Computed values

Formula	Symmetry	System	Theory	Remark	Result
SiOCH, modeled as methylated amorphous SiO2 with 2.8 Si-CH3 and 1.4 OH per nm²	-	reaction Ru(tmm)(CO)3 → Ru(tmm)(CO)2* + CO (Ru(tmm)(CO)3 = tricarbonyl(trimethylenemethane)ruthenium) at a full inhibitor layer of (dimethylamino)trimethylsilane (bound by SiMe3(NMe2) + H* → SiC3H9* + C2H7N; 0.7 per nm²), supercell area of 1.45 nm²	r²SCAN+rVV10	one patch of a glass that a learned potential made; the slab may have a lower form	r‡(Ru–O) for the reacting atoms 2.83 angstrom; r‡(Ru–C) for the reacting atoms 2.91 angstrom
fifth transition state in the aqueous cleavage of the Si-N bond of Si(NH2)2(OH)-NHSiH3 (a cluster model of silicon nitride) by water (helped by F⁻)	-	3 further explicit waters, etchant at 1 mol/L, associative path; at this point: Si-N breaks	ωB97M-V/SMD//B3LYP-D4	-	WBI(Si–N_leaving) 0.21; intrinsic atomic orbital partial charge on the central silicon atom 1.76 e; charge of the departing N atom in the intrinsic atomic orbital basis -0.99 e
elementary step MoO2F2* + H* → MoO2F* + HF* on Mo(110)	-	-	optB88-vdW//rev-vdW-DF2	this method puts whole depositions too far uphill	ΔEr (each adsorbed species calculated separately) 1.46 eV
elementary step MoOBr4* → MoBr4* + O* on Si-terminated MoSi2(10-11) (hexagonal phase)	-	-	harmonic transition-state theory on rev-vdW-DF2	this method missed its lab check on barriers; the surface itself rearranges; only an estimate, as no saddle converged; further bonds break past the saddle	log10 k_fwd (s⁻¹) at 200 °C 8.8; log10 k_fwd (s⁻¹) at 300 °C 9.6; log10 k_fwd (s⁻¹) at 400 °C 10.1; lg(k_rev/s⁻¹) at 300 °C, site-normalised, unit coverages 3.9
amorphous Ga2O3	-	O atom (bonded to 3 Ga at 1.85 to 1.88 Å), defect-free, quenched sample 2	LAK on r²SCAN geometries	such values missed their lab check; a learned potential made the glass	oxygen-17 quadrupolar coupling C_Q 5.19 MHz
Ru(CH3CH(CH2)CH3)Cl(CO)3 surface species on the Al-terminated (100) facet of RuAl	-	-	optB88-vdW//rev-vdW-DF2	the same calculation in rev-vdW-DF2 missed its lab check	formation energy relative to Ru(s), CH4(g), H2O(g), HCl(g) and H2(g) 4.82 eV
one Fe atom on a substrate-free 1T-PtSe2 single layer with an isolated Se vacancy in the upper atomic plane of Se	-	-	rev-vdW-DF2 on r²SCAN+rVV10 geometries	the same calculation in r2SCAN+rVV10 missed its lab check; an electronic state is unsure	energy of the transition state for crossing the sheet, with the free atom as zero -2.62 eV; transition-state energy for passing through the sheet, relative to an adatom on the pristine sheet -0.39 eV
CH3C(O)C(CH)CH2* → CH2C(CH)C(CH2)O* + H* on Ru(10-11)	-	-	RPBE//rev-vdW-DF2	not checked against measurements	ΔEr (each adsorbed species calculated separately) -0.14 eV
a-InGaZnO (In:Ga:Zn = 2:2:1)	-	Ga atom (bonded to 4 O; 2.96 Å from the defect) at interstitial H (charge +1; as a hydroxyl; nearest metals Ga at 2.5 Å, In at 2.7 Å, Ga at 2.8 Å, Zn at 2.8 Å and In at 2.9 Å)	LAK on r²SCAN geometries	such values missed their lab check; a learned potential made the glass	⁷¹Ga quadrupolar coupling constant C_Q 14.0 MHz
amorphous InGaZnO4 of low density (5.24 g/cm³)	-	O atom (bonded to 2 Ga and 2 Zn at 1.86 to 2.27 Å), defect-free, quenched sample 7	r2SCAN	such values missed their lab check; a learned potential made the glass	oxygen-17 quadrupolar coupling C_Q 3.12 MHz; EFG tensor asymmetry 0.57
CH2NH adsorbed on the Si/Ti-terminated Ti5Si3(0001) surface	-	-	r²SCAN+rVV10//rev-vdW-DF2	the same calculation in rev-vdW-DF2 missed its lab check; run without spin, with rev-vdW-DF2's change with spin added; the program warned about an electronic state	chemisorption or physisorption energy (negative if bound) -3.00 eV; E_form (ref. CH4(g), NH3(g), H2(g)) -0.32 eV
NH(ads) on θ-phase CuAl2(001), Al termination	-	A = 1.46 nm²	optB88-vdW//rev-vdW-DF2	not checked against measurements; lies above a mixture of thinner and denser layers in rev-vdW-DF2	average formation energy per adsorbate at a coverage of 6.2 nm⁻², relative to gas-phase NH3 and H2 -1.52 eV; average formation energy per adsorbate at a coverage of 8.2 nm⁻², relative to gas-phase NH3 and H2 -1.31 eV
a-Ga-Zn-O (cation ratio Ga:Zn = 1:1)	-	O atom (bonded to 1 Ga and 3 Zn; 3.45 Å from the defect) at interstitial H (charge -1; as H on metal; nearest metals Zn at 1.7 Å, Zn at 1.9 Å, Ga at 2.4 Å, Ga at 3.2 Å and Zn at 3.3 Å)	LAK on r²SCAN geometries	such values missed their lab check; a learned potential made the glass; usually not the lowest form at this charge	oxygen-17 quadrupolar coupling C_Q -2.73 MHz
SnO2 (P42/mnm) with Ta on 2.08% of the Sn sites (5.7×10²⁰ cm⁻³)	-	periodic array of neutral dopants, at the undoped r2SCAN lattice, no spin-orbit coupling	r2SCAN	not checked against measurements	Fermi energy referenced to the CBM (RBA, dopant-free host, same electron density) 0.899 eV; electronic density of states at EF from the undoped band structure, rigidly filled with the same number of conduction electrons 1.2e+21 per eV per cm³
bare CoSi2(111), ending in a Si-Co-Si trilayer	-	surface Co atom (bonded to 7 Si, and to Al of the adsorbate; 0.6 Å below the adsorbate-free surface's top heavy atom) beside intact adsorbed AlCl3, coverage 0.91 per nm²	RPBE ΔSCF on r²SCAN+rVV10 geometries	its lab check passed, but had no case like this	ΔBE(Co 2p3/2) vs. the substrate peak 0.17 eV
2H-WS2:Nb (P63/mmc, [Nb] = 3.7×10²⁰ cm⁻³, 2% of W sites)	-	neutral dopants periodically arranged in the layered bulk, cell fixed to the undoped r2SCAN+rVV10 one, spin-orbit interaction omitted	LAK on r²SCAN+rVV10 geometries	the same calculation in HSE06 missed its lab check	m_opt,c of the pristine host under rigid-band hole doping to the same carrier concentration 0.753 m_e; optical (conductivity) effective mass of holes normal to the c axis (undoped host, RBA, same carrier density) 0.665 m_e
elementary step CH3N(CH3)CH2C(CH3)O* + O* → CH3N(CH3)CH2C(CH2)O* + OH* on Cu(111)	-	-	rev-vdW-DF2	-	breaking C-H bond distance at the TS 1.38 angstrom; forming H-O bond distance at the TS 1.24 angstrom; rigid-slab imaginary frequency at the first-order saddle point, given as a positive number 1088 1/cm; Q_ads^TS (Bader, net) -1.06 e; ZPE(TS) − ZPE(reactant state) -0.11 eV
gas-phase reaction BiMe3 + H2O → BiMe2(OH) + CH4	-	-	PBE0-D3(BJ)	-	size of the imaginary frequency along the reaction coordinate at the transition state 1155 1/cm; transition-state O-H bond length (bond being broken) 1.139 angstrom; transition-state Bi-C bond length (bond being broken) 2.716 angstrom; transition-state C-H bond length (bond being formed) 1.490 angstrom; transition-state Bi-O bond length (bond being formed) 2.352 angstrom
gas-phase WOF2 fragmenting into WF2 and atomic oxygen	-	-	r²SCAN-D4//ωB97X-D3(BJ)	not checked against measurements; a ground state's spin is unsure	bond dissociation energy (BDE) at 0 K 7.92 eV
isolated neutral Mg–I atom pair	-	lowest electronic state found, unrestricted calculation	scalar-relativistic r²SCAN	-	number of spin-up minus spin-down electrons with the atoms 0.2 Å apart 1; number of spin-up minus spin-down electrons with the atoms 0.25 Å apart 1; number of spin-up minus spin-down electrons with the atoms 0.3 Å apart 1; number of spin-up minus spin-down electrons with the atoms 0.35 Å apart 1; number of spin-up minus spin-down electrons with the atoms 0.4 Å apart 3; number of spin-up minus spin-down electrons with the atoms 0.45 Å apart 3
β-phase Ga2O3(-201) with an amorphous Al2O3 overlayer	-	mean line of the regular O atoms inside the amorphous Al2O3 in a stack	PBEsol ΔSCF on HSE06 geometries	one small model of the interface; the glass has partly ordered; includes this model's interface dipole	O 1s core-level shift relative to the mean binding energy inside the β-Ga2O3 0.10 eV
first transition state in the aqueous cleavage of the Si-O bond of Si(OCH3)2(CH=CH2)-OCH3 by OH⁻	-	3 further explicit waters, etchant at 1 mol/L, associative path; at this point: Si-O forms	ωB97M-V/SMD//B3LYP-D4	-	WBI(Si–O_leaving) 0.70; intrinsic atomic orbital partial charge on the central silicon atom 1.76 e; charge of the departing O atom in the intrinsic atomic orbital basis -0.72 e; Wiberg bond index of the forming Si–O bond 0.16
Si2W	-	step along [1-10] on the (110) surface, C11b structure, unreconstructed, one layer high, from the vicinal (3 3 -2) surface with terraces 11.7 Å wide, lowest-energy edge termination in PBEsol at midway chemical potentials, whose least coordinated atom is Si with 5 neighbours, with 1 more Si atom per period than the crystal and its terraces would have	PBEsol	rough, as it depends on the slab's thickness; such dipoles came out smaller than the few measured ones	dipole moment per step-edge period μ_step (positive for a work function decrease) -0.029 D
Al2Ca	#227	-	RPBE + defect scattering theory	not checked against measurements	residual resistivity per at.% excess Al in the dilute limit, with Al_Ca antisite defects 5.96 uOhm cm
clean (111) surface of aluminum	-	O atom (bonded to C, and to Al of the surface; accepting an H bond from O) of intact adsorbed acetylacetone (enol), at a coverage of 0.91/nm²	RPBE ΔSCF on r²SCAN+rVV10 geometries	not checked against measurements	core-level O 1s binding-energy shift (relative to O bonded to C in gaseous Hacac, after adding the adsorbate-free surface's work function) -1.80 eV
gas-phase reaction [B(SiH3)3]2 → 2 B(SiH3)3	-	-	ωB97M(2)//PBE0-D3(BJ)	not checked against measurements	dissociation enthalpy ΔH at 298 K 223.4 kJ/mol
the gas-phase reaction In(NiPr2)3 → In(NHiPr)(NiPr2)2 + propene	-	-	ωB97M(2)//PBE0-D3(BJ)	not checked against measurements	ΔH(298 K) of reaction 58.7 kJ/mol
aqueous conversion of [Zn(C6H4O2)(H2O)4] (octahedral, singlet, ligand bound by 2 phenolic O) to [Zn(C6H4O2)(H2O)3] (trigonal bipyramidal, singlet, ligand bound by 2 phenolic O)	-	balanced by liquid water; ligand, in any protonation state: catecholate	ωB97M-V/SMD//B3LYP-D4 with 12 explicit outer waters and a learned potential's vibrations	not checked against measurements; unsure by about 10 kJ/mol	standard Gibbs free energy change at 25 °C 6.0 kJ/mol
near-interface C dangling bond with three Si neighbours in SiO2 on the polar 4H-SiC surfaces	-	0.8 Å into the 4H-SiC from interface 2, the C face, (000-1), of 4H-SiC against SiO2, total charge 0, reaction: C• + H2 → C-H + H	r²SCAN + harmonic transition-state theory	one path at one site in one model; only H's modes are counted; no tunnelling; the same calculation in HSE06 missed its lab check	forward kinetic isotope effect, kH/kD, at 125 °C 3.2; forward kinetic isotope effect, kH/kD, at 400 °C 2.5; deuterium kinetic isotope effect (kH/kD) for the backward reaction at 125 °C 2.2; deuterium kinetic isotope effect (kH/kD) for the backward reaction at 400 °C 1.8
aqueous cleavage of the Si-O bond of Si-OH at a corner of the cube Si8O12, whose other corners bear H (a cluster model of SiO2) by HF	-	3 extra explicit H2O, [etchant] = 1 M, associative pathway	LC-ωPBE-D3(BJ)/SMD//B3LYP-D4	this method missed its lab check	activation free energy at 25 °C (largest rise from the reactants or any earlier minimum) 52.1 kJ/mol; decadic logarithm of the Eyring–Polanyi rate per bond in s⁻¹ at 25 °C with etchant at 1 mol dm⁻³ 3.7
gaseous Ru(NH2)2	-	name: diamidoruthenium	binary-encounter-Bethe (BEB) theory on Hartree-Fock orbitals with an ωB97M-V threshold	not checked against measurements; Hartree-Fock's electronic state may differ from DFT's; a ground state's spin is unsure	total electron-impact ionization cross section at 50 eV 10.5 Å²; total electron-impact ionization cross section at 70 eV 11.0 Å²; total electron-impact ionization cross section at 100 eV 10.9 Å²; total electron-impact ionization cross section at 200 eV 8.83 Å²; total electron-impact ionization cross section at 500 eV 5.31 Å²; total electron-impact ionization cross section at 1000 eV 3.25 Å²
Rh	#225	under uniaxial strain perpendicular to (111), in-plane lattice parameters fixed	r2SCAN	run without spin, though a magnetic state lies lower at the highest stress; past the first instability in r2SCAN	min. phonon freq. (12% tensile strain, small-supercell q-points, excl. Γ acoustic modes, imaginary if < 0) -1.64 THz; min. phonon freq. (15% tensile strain, small-supercell q-points, excl. Γ acoustic modes, imaginary if < 0) -2.41 THz